Computed values

copper (Cu) (space group Fm-3m), B-steps, running along a close-packed direction with triangular microfacets, on the (111) surface, single-layer height, without reconstruction; LDA on rescaled PBEsol geometries (remark: the same calculation in r2SCAN+rVV10 missed its lab check); step formation energy β per unit length extrapolated to infinite terrace width from 5.1–13.8 Å wide terraces: 126.9 meV/Å
Mo (space group Im-3m), step along [-111] on the (211) surface, unreconstructed, one layer high; LDA on rescaled PBEsol geometries (remark: the same calculation in r2SCAN+rVV10 missed its lab check; depends on the convention for the terraces' area, here their perpendicular projection); step formation energy β per unit length extrapolated to infinite terrace width from 6.6–15.5 Å wide terraces: 71.2 meV/Å
aluminum (Al) (space group Fm-3m), loosely packed step along the [11-2] direction on the (111) facet, single-layer height, without reconstruction; LDA on rescaled PBEsol geometries (remark: the same calculation in r2SCAN+rVV10 missed its lab check); step formation energy β per unit length extrapolated to infinite terrace width from 5.7–14.2 Å wide terraces: 95.1 meV/Å
ruthenium (Ru) (space group P6₃/mmc), loosely packed step along the [1-100] direction on the (0001) facet, single-layer height, without reconstruction; DFT-PBEsol (remark: the same calculation in r2SCAN+rVV10 missed its lab check); step formation energy β per unit length extrapolated to infinite terrace width from 4.0–9.4 Å wide terraces: 259.6 meV/Å
W (space group Im-3m), step along [1-11] on the (110) surface, unreconstructed, one layer high; r2SCAN+rVV10 on rescaled PBEsol geometries (remark: this method missed its lab check); step formation energy β per unit length extrapolated to infinite terrace width from 6.4–14.2 Å wide terraces: 214.2 meV/Å
ruthenium aluminide (RuAl) (space group Pm-3m), [001]-oriented step edge on the (110) face, single-layer height, without reconstruction; RPBE on rescaled PBEsol geometries (remark: the same calculation in r2SCAN+rVV10 missed its lab check); step formation energy β per unit length extrapolated to infinite terrace width from 6.3–14.7 Å wide terraces: -90.2 meV/Å
rhodium (Rh) (space group Fm-3m), B-steps, running along a close-packed direction with triangular microfacets, on the (111) surface, single-layer height, without reconstruction; r2SCAN+rVV10 on rescaled PBEsol geometries (remark: this method missed its lab check; run without spin, though a magnetic state lies lower); step formation energy β per unit length extrapolated to infinite terrace width from 5.4–14.6 Å wide terraces: 188.1 meV/Å
nickel monoaluminide (NiAl) (space group Pm-3m), step along [010] on the Al-terminated (100) surface, single-layer height, without reconstruction; DFT-PBEsol (remark: the same calculation in r2SCAN+rVV10 missed its lab check; not converged with the slab's thickness or the k-mesh); step formation energy β per unit length extrapolated to infinite terrace width from 5.7–14.3 Å wide terraces: 4.0 meV/Å